When CuO (C2/c) is measured, the thermal conductivity is 17.7 W/(m K) (ceramic, 310.9 K) and the thermal conductivity is 17.65 W/(m K) (300 K). According to DFT-HSE06, CuO in Pbam (temperature: 300) (remark: without scattering by spins) has a lattice thermal conductivity in its best direction at 300 K by the Boltzmann equation in HSE06 of 56.61 W/(m K), a mean lattice thermal conductivity with one isotope of each element at 300 K by the Boltzmann equation in HSE06 of 29.42 W/(m K), a lattice thermal conductivity along a at 300 K by the Boltzmann equation in HSE06 of 13.19 W/(m K), a lattice thermal conductivity along b at 300 K by the Boltzmann equation in HSE06 of 16.28 W/(m K) and a lattice thermal conductivity along c at 300 K by the Boltzmann equation in HSE06 of 56.61 W/(m K). According to DFT-r2SCAN, the (10-11) surface of Re2GeSi in P-6m2, No. 187 has a surface energy of 2.17 J/m². According to DFT-r2SCAN, Cu2ZnO2 in P41212, No. 92 has a computed band gap of 0.72 eV. According to r2SCAN+rVV10, with independent particles, LiIn2GeAs in R3m has a film's extinction coefficient k at 365 nm of 2.48 and a film's refractive index n at 365 nm of 3.80. At the DFT-r2SCAN level, K4LiMgTaNiAs4 in I222, No. 23 shows a density of 4.11 g/cm³, an energy above competing phases of 49 meV/atom and a cohesive energy of 3.20 eV/atom. At the DFT-r2SCAN level, InGe2P in Cm, No. 8 shows an electronic permittivity by r2SCAN of 13.03. According to DFT-r2SCAN, MgSi8C8 in R-3m, No. 166 has a volume of 10.6 Å³ per atom. At the perturbation theory (r2SCAN) level, Ba2Pb3O8 in C2/m (temperature: 900, bands: hse06, carriers: electrons, doping: 19) shows an electronic permittivity, as AMSET was given it of 4.2.